FeTi7N2 in Fm-3m, #225 | AM05 (remark: not the ground state) | net moment: 0.2 μB/atom
Fe8Al in I4/mmm | DFT (PBEsol) (remark: doubtful) | spin polarisation near the Fermi level: 19.35 %
orthorhombic zinc germanium nitride, +0.75% uniaxial strain along [100] | DFT (r2SCAN) | hole mass (harmonic mean over directions): 0.485 m_e | energy relative to the unstrained cell: 0.480 meV/atom | uniaxial stress, positive in tension: 2.079 GPa
V3NbCN3 in P3m1, #156 | DFT (r2SCAN) | density: 6.508 g/cm³ | mean distance to the nearest neighbour: 2.105 Å | lattice constant a: 2.880 Å | lattice constant c: 10.65 Å | mean distance from the V site to its 6 nearest neighbours: 2.099 Å
Hf2GaC in R3m | PET-OMAD-S (machine-learned potential) | elastic constant C44: 78.66 GPa | Poisson's ratio (Hill average): 0.239 | longitudinal speed of sound in a polycrystal: 4.584 km/s | transverse speed of sound in a polycrystal: 2.686 km/s | elastic Debye temperature: 352.0 K
AlPO2Se2 in P1, #1 | AM05 | mean electron mass: 0.83 m_e
GaAgSe2O8 in C2/m, #12, +3.6% uniaxial strain along [001] | HLE17 | computed band gap: 2.5 eV
C5H5BrClN in Pca2_1, #29 | PET-OMat-S+D3(BJ) (machine-learned potential) (remark: without LO-TO splitting) | top optical phonon: 3176 cm-1
TaHfC2 in R-3m, #166, -3% biaxial strain in the (10-10) plane | PET-OMat-S (machine-learned potential) | energy relative to the unstrained cell: 40.19 meV/atom | mean in-plane stress, positive in tension: -19.06 GPa
Mo2Cu2O7 in P-1, #2 | SevenNet-0 (machine-learned potential) | shear modulus (Hill average): 18.99 GPa | Young's modulus (Hill average): 51.36 GPa | Poisson's ratio (Hill average): 0.352 | longitudinal speed of sound in a polycrystal: 4.058 km/s | transverse speed of sound in a polycrystal: 1.939 km/s | elastic Debye temperature: 277.0 K
Pt4Nb3HfSi4 in Pm, #6 | DFT (PBEsol) | energy of formation: -0.9 eV/atom
CI3F in Pnma, #62, at 6 GPa | rVV10 | volume: 25 Å³/atom
Pt5Ir in C2/m, #12 | hybrid DFT (HSE06) | volume: 15 Å³/atom
Ag3Pt4Ir in P3m1, #156 | PET-OMat-S (machine-learned potential) | lowest optical phonon at the zone centre (negative if imaginary): 18.32 cm⁻¹
NiZnO2 in Pmmm, #47 | DFT (PBEsol) | lattice constant a: 2.960 Å | lattice constant b: 2.967 Å | lattice constant c: 4.197 Å | density: 7.030 g/cm³ | mean distance to the nearest neighbour: 2.096 Å
NbPdAg in I4mm, on the lattice of ZrPdAg | rMS-RPBEl | mean Fermi velocity: 1.594 10⁵ m/s